Simulation summary

r2SCAN meta-GGA run on orthorhombic HfTaC (space group Pnma, #62) finished: avg. Im ε_inter for λ from 800 to 2500 nm = 23
r2SCAN meta-GGA run on tetragonal VCoRhGe (space group I4̄m2, #119) finished: NN Co–Ge separation = 2.59 angstrom, NN V–Co separation = 2.59 angstrom, NN V–Rh separation = 2.59 angstrom